{"compound": "Si(110):H", "system": "reaction SiH3CH3(g) + H* → SiH2CH3* + H2(g) (exchange with a surface group; the molecule's Si atom gives one of its own H atoms to the leaving group, and takes the surface's) at a surface Si atom, 1.25 nm² supercell", "method": "RPBE//r²SCAN+rVV10", "remark": "not checked against measurements", "binding energy of the reactant to the surface (negative if bound) [eV]": 0.10, "reaction energy after byproduct desorption, relative to the separated reactants [eV]": 0.34, "energy of reaction with all products still adsorbed, relative to the isolated reactants [eV]": 0.35, "desorption energy of the gas-phase product [eV]": -0.01}
{"compound": "SiF3-SiH3 in water", "system": "reactant state, dash marks the bond to be attacked", "method": "B3LYP-D4/C-PCM", "length of the Si–Si bond to the leaving group [Å]": 2.333}
{"compound": "amorphous InGaO_x (In/Ga = 1/1)", "system": "O atom (bonded to 1 In and 2 Ga; 2.94 Å from the defect) at an O vacancy holding two H (charge 0; as two H on metals; the missing O was bonded to 1 In and 2 Ga; nearest metals Ga at 1.8 Å, In at 2.1 Å, Ga at 2.9 Å, Ga at 3.0 Å and Ga at 3.3 Å)", "method": "r2SCAN meta-GGA", "remark": "not checked against measurements; a learned potential made the glass; includes a lasting rearrangement of the glass; with the core hole its sign may differ", "initial-state ΔBE(O 1s) vs. the O mean in the defect-free film [eV]": -0.12, "initial-state contribution to the O 1s binding energy shift, referenced to the same atom with no defect present [eV]": -0.29}
{"compound": "gaseous IrF4", "system": "name: iridium tetrafluoride", "method": "ωB97M-V//ωB97X-D3(BJ)", "remark": "not checked against measurements", "vertical IE [eV]": 12.65, "EA_vert [eV]": 3.96, "adiabatic EA [eV]": 4.32, "anion VDE [eV]": 4.64}
{"compound": "amorphous InZnO_x (In/Zn = 1/1)", "system": "In atom (bonded to 5 O; 2.59 Å from the defect) at interstitial H (charge -1; as a hydroxyl; nearest metals Zn at 2.4 Å, Zn at 2.5 Å, In at 2.5 Å, In at 2.6 Å and In at 2.7 Å)", "method": "r2SCAN meta-GGA", "remark": "not checked against measurements; a learned potential made the glass; it may ionize in a larger cell; metals trap two of the electrons, and in HSE06 such forms are almost never as stable as charge +1; includes a lasting rearrangement of the glass; without the cell's charged background, about 0.2 eV higher per unit of positive charge; with the core hole its sign may differ", "initial-state ΔBE(In 1s) vs. the In mean in the defect-free film [eV]": -0.12, "initial-state contribution to the In 1s binding energy shift, referenced to the same atom with no defect present [eV]": -0.14}
{"compound": "bare Ru(0001)", "system": "reaction Si(nBu)(OH)3 → Si(nBu)(OH)2* + OH* (Si(nBu)(OH)3 = butyltrihydroxysilane), 1.01 nm² cell, gas at 10 Pa", "method": "transition-state theory on r²SCAN+rVV10", "remark": "this method missed its lab check on sticking probabilities", "log₁₀ of the Arrhenius prefactor for the surface reaction starting from the adsorbed state, in s⁻¹, at 250 °C": 11.4, "common logarithm of the forward reaction rate coefficient (per second, from the adsorbed state) at 250 °C": 8.8}
{"compound": "rutile-type TiO2 with 2 substitutional B on the Ti sublattice and 1 vacancy on the O sublattice per 16-formula-unit cell", "system": "most stable configuration found, cell and ions fully relaxed, P1 symmetry, ideal rutile axes (a ≤ b)", "method": "r²SCAN+rVV10", "remark": "not checked against measurements; undoped rutile TiO2 comes out much too soft; includes local shifts around the defects", "site-averaged Ti polar displacement δa [Å]": 0.020, "mean Ti polar displacement ⟨ub⟩ [Å]": 0.057, "site-averaged Ti polar displacement δc [Å]": 0.034}
{"compound": "amorphous mixed oxide of indium, gallium and zinc in the atomic proportions 2:1:3", "system": "Zn atom (neighbours O at 1.89, 1.90, 2.02 and 2.02 Å; nearest metal Ga at 2.88 Å; 2.48 Å from the defect) at interstitial H (charge +1; as a hydroxyl; nearest metals Zn at 2.5 Å, Zn at 2.5 Å, In at 2.7 Å, Zn at 2.7 Å and In at 3.0 Å)", "method": "LAK ΔSCF on r²SCAN geometries", "remark": "not checked against measurements; a learned potential made the glass; without the cell's charged background, about 0.2 eV higher per unit of positive charge", "Zn 2p BE shift vs. mean Zn BE of the defect-free film [eV]": 0.30}